Cs₄Ti₄Ge₃O₁₆ (space group R3m) was studied in r2SCAN+rVV10, where its volume equals 18.2 Å³/atom.
Ba(IO₃)₂ (space group Cm) was studied in optB86b-vdW, where its volume equals 19.0 Å³/atom.
Within r²SCAN, Cs₂S (cesium sulfide) (space group Fm3̄m) is found to have a highest zone-centre line's slope with pressure of 18.02 cm⁻¹ per GPa, a highest zone-centre line's Grüneisen parameter of 2.09, a highest Raman-active line's slope with pressure of 6.61 cm⁻¹ per GPa, a least Grüneisen parameter of a zone-centre line above 50 cm⁻¹ of 1.61, a bulk modulus under hydrostatic pressure of 15 GPa and a highest vibration at Γ, without the longitudinal shift of 132 cm⁻¹.
Within r²SCAN, Cd(OH)Br (space group Pnma) is found to have an electron mass in the lightest direction of 0.29 mₑ, an electron mass in the heaviest direction of 0.31 mₑ, a density-of-states mass of the electrons of 0.29 mₑ, an electrons' distance to the next band at their edge of 1.74 eV, an electrons' least distance to the next band, among the states near their edge of 1.50 eV and a hole mass in the lightest direction of 0.43 mₑ.
the K-Bi compound KBi (space group P2₁/c) was studied in r2SCAN+rVV10, where its calculated band gap equals 0.62 eV.
Aurivillius-phase SrBi2Ta2O9 (space group Cmc21) was studied in r2SCAN, averaged at 300 K, where its mean hole mass equals 3.87 mₑ.
Within HSE, Zn3SeS2 (space group Imm2) is found to have a magnetic moment of 0.00 μB/atom.
Li₂CN₂ (space group I4/mmm) was studied in the Bethe-Salpeter equation (on r2SCAN's bands), where its binding energy of the lowest singlet exciton by the Bethe-Salpeter equation equals 1.058 eV and its height of the lowest singlet exciton above the lowest triplet equals 694.8 meV.
Within r²SCAN, the Li-Ni-Sn compound Li₂NiSn₂ (space group I4/mmm) is found to have a magnetic moment of 0.00 μB/atom.
Tl₃BiAu₂Te₄ (thallium bismuth gold telluride) (space group C2/m) was studied in r2SCAN+rVV10, where its magnetic moment equals 0.00 μB/atom.
the Li-Zr-Ga compound LiZrGa₂ (space group Fm3̄m) was studied in GGA-PBEsol, where its formation energy equals -0.33 eV/atom.
Within r²SCAN, Pt3Al5Si (space group C2/c) is found to have a least plasma energy over polarisations of 5.65 eV, a ratio of the second-greatest to the greatest of the three principal plasma energies of 0.96 and a mean ε2 of the transitions between bands from 800 to 2500 nm of 33.5.
Al₂WO₆ (aluminum tungsten oxide) (space group P3̄1m) was studied in r2SCAN+rVV10 with independent particles and G0W0's gap, at long wavelengths, where its long-wave birefringence by independent particles equals 0.091 and its long-wave refractive index by independent particles equals 2.17.
Within GGA-PBEsol, Cs₄CdC₁₆ (cesium cadmium carbide) (space group P3̄m1) is found to have a volume of 22.0 Å³/atom.
Within r2SCAN with spin-orbit coupling, HgO (mercury oxide) (space group F4̄3m) is found to have an inversion energy by r2SCAN (negative if inverted) of -1.83 eV.
Within r2SCAN+rVV10, Rb2AgPdI5 (space group P4/mmm) is found to have a hole mass in the heaviest direction of 0.75 mₑ, a holes' distance to the next band at their edge of 0.56 eV, an electrons' least distance to the next band, among the states near their edge of 4.05 eV, a holes' least distance to the next band, among the states near their edge of 0.32 eV, a mean mass of the heavier carrier of 0.33 mₑ and a contrast between the electrons' and the holes' directions of 2.6.
Within r²SCAN, Mg₂RhP (magnesium rhodium phosphide) (space group P6₃/mmc) is found to have a magnetic moment of 0.00 μB/atom.
Within r2SCAN, of the electrons alone, KNaTi2O5 (space group Cm) is found to have a refractive index of 1.844 and a birefringence of 0.172.
CaSnTe₂ (calcium tin telluride) (space group Pm) was studied in r2SCAN, of the electrons alone, at long wavelengths, where its birefringence equals 0.517 and its refractive index equals 4.530.
Within HSE, Tl₂Be₅S₆ (thallium beryllium sulfide) (space group P4̄m2) is found to have a calculated band gap of 2.64 eV.
K₂MgSnSe₄ (potassium magnesium tin selenide) (space group I4̄2m) was studied in HSE, where its calculated least direct gap equals 2.99 eV.
Within r²SCAN, CsRhGe (cesium rhodium germanide) (space group P4/nmm) is found to have a resistivity at 300 K of a square wire 8 nm wide in r2SCAN of 97.4 μΩ cm.
Within GGA-PBEsol, Al₂AsHTe (space group P3m1) is found to have a density of 3.59 g/cm³.
Nb₉O₂₁(PO₄) (space group C2) was studied in r²SCAN, where its formation energy equals -2.86 eV/atom.
Within r²SCAN, Li₇NBr₄ (space group Imm2) is found to have a magnetic moment of 0.00 μB/atom.
LiHo(CO₃)₂ (space group R3̄) was studied in r²SCAN (remark: 4f moments left out), where its magnetic moment equals 0.00 μB/atom.
Within r²SCAN, Pr₄O₄TeSe (space group P4/mmm) is found to have a formation energy of -3.18 eV/atom.
Within r²SCAN, ThFe₂B₆ (thorium iron boride) (space group Immm) (ISPIN = 1) is found to have a density of 8.27 g/cm³, a cohesive energy of 6.26 eV/atom and a states at Fermi level of 0.272 per eV per atom.
ThP₂ (thorium phosphide) (space group Pnma) was studied in r2SCAN+rVV10, where its magnetic moment equals 0.00 μB/atom.
Sr2AuN (space group Cmcm) was studied in rev-vdW-DF2, where its density equals 6.90 g/cm³ and its states at Fermi level equals 0.098 per eV per atom.
Within r²SCAN, tetragonal ZrO₂ is found to have an electron effective mass of 0.89 m_e.
Within r2SCAN+rVV10, CsIn₂AsS₂ (space group P4̄m2) is found to have a magnetic moment of 0.00 μB/atom.